DFT results

Calculations on a single Nb atom adsorbed on Ir(100) with r²SCAN+rVV10 yield a d_min(adatom–Ir) at the saddle point of the lowest-energy hopping path of 2.29 angstrom, a vertical distance above the clean surface's outermost atom at the saddle of the minimum-barrier hop of 1.82 angstrom, a Bader charge in the transition state (TS) of the easiest hop of 1.17 e and a magnitude of the Hirshfeld atomic spin population N↑ − N↓ of the adatom at the easiest hop's saddle point of 0.00 μB.